First-principles data

GeSiTa6 in Pm-3, -0.5% biaxial strain parallel to (110) by SevenNet-0 (machine-learned potential) → energy relative to the unstrained cell 0.664 meV/atom, mean in-plane stress, positive in tension -1.248 GPa
CoNi2Si6 in Immm, +2.25% biaxial strain in the (001) plane by GFN1-xTB (tight binding) → energy relative to the unstrained cell 6.111 meV/atom, mean in-plane stress, positive in tension 2.550 GPa
CdI2-type I2Mg in P-3m1, +1% biaxial strain parallel to (0001) by CHGNet 0.3.0+D3(BJ) (machine-learned potential) → energy relative to the unstrained cell 0.620 meV/atom, mean in-plane stress, positive in tension 0.301 GPa
Ge6Si5Sn in P3m1, (0001)-plane biaxial strain: +3%, cell clamped out of plane by PBEsol → energy relative to the unstrained cell 21.01 meV/atom, mean in-plane stress, positive in tension 4.857 GPa
Co4NbW in F-43m, +3% uniaxial deformation along [001], cell otherwise fixed by MACE-MPA-0 (machine-learned potential) → energy relative to the unstrained cell 10.99 meV/atom, uniaxial stress, positive in tension 9.090 GPa
Pb4S3Se in Cmmm, (001)-plane biaxial strain: +3%, cell clamped out of plane by PBE → energy relative to the unstrained cell 17.44 meV/atom, mean in-plane stress, positive in tension 3.119 GPa
HLiS in Pmc2_1, -2% uniaxial deformation along [010] by PBEsol → energy relative to the unstrained cell 1.001 meV/atom, uniaxial stress, positive in tension -0.924 GPa
KNa2S3 in Amm2, +2.25% uniaxial deformation along [100] by PET-OMAD-S (machine-learned potential) → energy relative to the unstrained cell 1.101 meV/atom, uniaxial stress, positive in tension 0.622 GPa
Br3CsCu2 in Cmcm, (001)-plane biaxial strain: -3.6%, cell clamped out of plane by PBE → energy relative to the unstrained cell 6.206 meV/atom, mean in-plane stress, positive in tension -0.929 GPa
Al2PAs in R3m, -3.6% biaxial strain in the (11-20) plane, other dimensions held by r2SCAN → energy relative to the unstrained cell 38.29 meV/atom, mean in-plane stress, positive in tension -8.358 GPa
CuGaW2O8 in P2, +2.25% shear strain between [001] and [010] by PBEsol → energy relative to the unstrained cell 1.285 meV/atom, shear stress 1.711 GPa
bcc Ta, +4.5% biaxial strain parallel to (110) by PET-OMat-S (machine-learned potential) → energy relative to the unstrained cell 41.41 meV/atom, mean in-plane stress, positive in tension 8.585 GPa